Task: estimate the SevenNet-l3i5+D3(BJ) (machine-learned potential) result for Cd5Hg2Se2Te5 (space group R3m).
Answer: bulk modulus 40 GPa

Task: estimate the SevenNet-0 (machine-learned potential) result for Co$_{3}$Hf$_{2}$Y$_{2}$ (space group R$\bar{3}$m) (remark: doubtful: it relaxed to a cell whose proportions differ from the given one's by over 8%).
Answer: bulk modulus 85 GPa